Simulation summary

r2SCAN+U run on LiV(HPO4)2 (P2_12_12, orthorhombic) finished: electron DOS mass mde = 7.9 m_0, CB effective density of states at 300 K = 5.6e+20 cm⁻³, energy distance to the next-lowest conduction band with the same spin orientation = 0.00 eV, separation between Ec↑ and Ec↓ = 1.30 eV, hole effective mass mh* = 3.3 m_0, m*_DOS,h = 2.0 m_0
r2SCAN+rVV10 run on BaOs2F12 (P-1, triclinic) finished: electron DOS mass mde = 26 m_0, CB effective density of states at 300 K = 3.4e+21 cm⁻³, energy distance to the next-lowest conduction band with the same spin orientation = 0.02 eV, m*_DOS,h = 26 m_0, NV (300 K) = 3.4e+21 cm⁻³, energy separation to the next valence band of the same spin = 0.00 eV
r2SCAN+rVV10 run on C9H6N2O2S (P-1, triclinic) finished: electron DOS mass mde = 5.7 m_0, CB effective density of states at 300 K = 3.4e+20 cm⁻³, energy difference between the first and second conduction bands = 0.22 eV, hole effective mass mh* = 5.3 m_0, m*_DOS,h = 6.0 m_0, NV (300 K) = 3.7e+20 cm⁻³
r2SCAN+rVV10 run on RbScIn2Cl6 (R-3, rhombohedral) finished: electron DOS mass mde = 8.2 m_0, CB effective density of states at 300 K = 5.9e+20 cm⁻³, energy difference between the first and second conduction bands = 0.00 eV, hole effective mass mh* = 3.7 m_0, m*_DOS,h = 3.5 m_0, NV (300 K) = 1.7e+20 cm⁻³
r²SCAN run on CaSnN2 (Pna2_1, orthorhombic) finished: electron DOS mass mde = 0.29 m_0, CB effective density of states at 300 K = 3.9e+18 cm⁻³, energy difference between the first and second conduction bands = 2.28 eV, hole effective mass mh* = 1.8 m_0, m*_DOS,h = 3.0 m_0, NV (300 K) = 1.3e+20 cm⁻³
r2SCAN+U run on ZnMnF5 (P2_1/c, monoclinic) finished: electron DOS mass mde = 4.3 m_0, CB effective density of states at 300 K = 2.3e+20 cm⁻³, energy distance to the next-lowest conduction band with the same spin orientation = 0.11 eV, hole effective mass mh* = 28 m_0, m*_DOS,h = 17 m_0, NV (300 K) = 1.8e+21 cm⁻³
r2SCAN+rVV10 run on C9H11CuNO3 (P-1) finished: electron DOS mass mde = 24 m_0, CB effective density of states at 300 K = 2.9e+21 cm⁻³, energy distance to the next-lowest conduction band with the same spin orientation = 0.82 eV, m*_DOS,h = 23 m_0, NV (300 K) = 2.7e+21 cm⁻³, energy separation to the next valence band of the same spin = 0.36 eV
r2SCAN+rVV10 run on FrDyTe4 (P4/nbm) finished: electron DOS mass mde = 2.2 m_0, CB effective density of states at 300 K = 8.4e+19 cm⁻³, energy difference between the first and second conduction bands = 0.00 eV, hole effective mass mh* = 0.39 m_0, m*_DOS,h = 0.98 m_0, NV (300 K) = 2.4e+19 cm⁻³
r²SCAN run on Mg7(HPO4)4(PO4)2 (P-1) finished: electron DOS mass mde = 0.49 m_0, CB effective density of states at 300 K = 8.6e+18 cm⁻³, energy difference between the first and second conduction bands = 2.13 eV, hole effective mass mh* = 7.7 m_0, m*_DOS,h = 8.6 m_0, NV (300 K) = 6.4e+20 cm⁻³
r²SCAN run on CdBeSe2 (Cm) finished: electron DOS mass mde = 0.18 m_0, CB effective density of states at 300 K = 2e+18 cm⁻³, energy difference between the first and second conduction bands = 0.80 eV, hole effective mass mh* = 0.51 m_0, m*_DOS,h = 1.0 m_0, NV (300 K) = 2.6e+19 cm⁻³
r2SCAN+U run on Li4Co5SnO12 (C2/m, monoclinic) finished: electron DOS mass mde = 26 m_0, CB effective density of states at 300 K = 3.2e+21 cm⁻³, energy distance to the next-lowest conduction band with the same spin orientation = 0.03 eV, hole effective mass mh* = 8.8 m_0, m*_DOS,h = 12 m_0, NV (300 K) = 1.1e+21 cm⁻³
r2SCAN+rVV10 run on Rb2LuCuCl6 (Fm-3m, cubic) finished: electron DOS mass mde = 0.35 m_0, CB effective density of states at 300 K = 5.2e+18 cm⁻³, energy difference between the first and second conduction bands = 0.18 eV, hole effective mass mh* = 2.4 m_0, m*_DOS,h = 14 m_0, NV (300 K) = 1.3e+21 cm⁻³
r2SCAN+rVV10 run on CeNdBr5 (P2_1/m, monoclinic) finished: electron DOS mass mde = 9.2 m_0, CB effective density of states at 300 K = 7e+20 cm⁻³, energy distance to the next-lowest conduction band with the same spin orientation = 0.01 eV, separation between Ec↑ and Ec↓ = 0.13 eV, hole effective mass mh* = 6.6 m_0, m*_DOS,h = 6.0 m_0
r²SCAN run on BeAlH5 (C2/c, monoclinic) finished: electron DOS mass mde = 0.60 m_0, CB effective density of states at 300 K = 1.2e+19 cm⁻³, energy difference between the first and second conduction bands = 1.27 eV, hole effective mass mh* = 1.2 m_0, m*_DOS,h = 2.2 m_0, NV (300 K) = 8e+19 cm⁻³
r²SCAN run on Ag2Si2O5 (Pbcn, orthorhombic) finished: electron DOS mass mde = 0.63 m_0, CB effective density of states at 300 K = 1.3e+19 cm⁻³, energy difference between the first and second conduction bands = 0.22 eV, hole effective mass mh* = 3.8 m_0, m*_DOS,h = 5.2 m_0, NV (300 K) = 2.9e+20 cm⁻³
r2SCAN+U run on Ag2MgMnO4 (P2/m, monoclinic) finished: electron DOS mass mde = 4.6 m_0, CB effective density of states at 300 K = 2.5e+20 cm⁻³, energy distance to the next-lowest conduction band with the same spin orientation = 0.75 eV, hole effective mass mh* = 1.1 m_0, m*_DOS,h = 1.6 m_0, NV (300 K) = 5e+19 cm⁻³